Calculated properties

Calculations on the reaction O-[C5H13O2Si]* + Ru(EtCp)2 → O-Ru(EtCp)* + [C5H13O2Si]EtCp (Ru(EtCp)2 = bis(ethylcyclopentadienyl)ruthenium) at a full inhibitor layer of trimethoxy(propyl)silane (bound by Si(nPr)(OMe)3 + H* → SiC5H13O2* + CH4O; 2.8 per nm²), less one molecule per cell, on amorphous SiO$_2$ with 4.1×10¹⁴ OH/cm² (1.45 nm² cell) with HSE06-D3(BJ)//r2SCAN+rVV10 (remark: not checked against measurements; from a constrained structure, not a true saddle; one patch of a glass that a learned potential made; the slab has a lower form) yield an apparent barrier (transition state vs. separated reactants) of 4.55 eV and an E$_{TS}$ − E$_{IS}$, with the adsorbed state as initial state (IS) of 5.39 eV.
Calculations on the reaction TaCl5 → TaCl4* + Cl* at a full inhibitor layer of aniline (bound by aniline → C6H6N* + ½ H2; 2.0 per nm²) on bare W(110) (1.48 nm² cell) with optB88-vdW//r2SCAN+rVV10 (remark: not checked against measurements; the inhibitors move aside, over an unknown barrier) yield an apparent barrier (transition state vs. separated reactants) of -2.26 eV, an E$_{TS}$ − E$_{IS}$, with the adsorbed state as initial state (IS) of 0.23 eV and an energy of the adsorbed products relative to the separated reactants of -3.37 eV.
Calculations on the reaction N-H* + MoO2Cl2 → N-MoO2Cl* + HCl at a full inhibitor layer of benzotriazole (bound by benzotriazole + NH2* → C6H4N3* + NH3; 3.4 per nm²) on a-Si$_3$N$_4$ slab terminated by NH$_2$ (4.3 nm⁻²) and NH (4.3 nm⁻²) (1.16 nm² cell) with r2SCAN+rVV10 (remark: not checked against measurements; a higher saddle may lie on the way; an unconfirmed saddle; its edge-sharing tetrahedra may be unusually reactive; one patch of a glass that a learned potential made; the slab has a lower form) yield an apparent barrier (transition state vs. separated reactants) of 0.97 eV and an E$_{TS}$ − E$_{IS}$, with the adsorbed state as initial state (IS) of 1.78 eV.
With r2SCAN+rVV10, we obtain for the reaction [C2H5S]* + HfCp(NMe2)3 → NMe2* + [C2H5S]Hf(C5H5)(NMe2)2 (HfCp(NMe2)3 = (cyclopentadienyl)tris(dimethylamido)hafnium) at a full inhibitor layer of ethanethiol (bound by EtSH → C2H5S* + ½ H2; 6.3 per nm²) on bare Ru(0001) surface (1.57 nm² cell) (remark: not checked against measurements; a structure isn't fully relaxed; an inhibitor lifts off the surface, over an unknown barrier; from a constrained structure, not a true saddle) an apparent barrier (transition state vs. separated reactants) of 4.86 eV and an E$_{TS}$ − E$_{IS}$, with the adsorbed state as initial state (IS) of 5.59 eV.
With HSE06-D3(BJ)//r2SCAN+rVV10, we obtain for the reaction O-H* + SiH(NMe2)3 → O-SiH(NMe2)2* + HNMe2 (first ligand exchange) on (0001)-oriented α-Al$_2$O$_3$ with a hydroxylated surface, 15.3 bridge-bonded OH per nm² (1.37 nm² cell) (remark: r2SCAN+rVV10 missed its lab check on barriers) an apparent activation energy (TS relative to the separated reactants) of 0.66 eV and a reverse activation energy from the adsorbed products of 1.92 eV.
With r2SCAN+rVV10, we obtain for the reaction Hf-O + H2O → Hf-OH + H-O of one molecule with one Hf-O bond in amorphous phase of HfO$_2$ (mean over 3 typical bonds) (remark: barely checked against measurements; a learned potential made the glass; probably about 0.2 eV too low, to judge by coupled cluster on molecules; the search is unsure in glasses with a metal; many such bonds gave no path; at some sites the attacked bond doesn't fully break; at some sites it includes a lasting rearrangement of the glass; at some sites a higher saddle may lie on the way) a transition-state energy relative to the gas-phase molecule and pristine glass of 1.91 eV.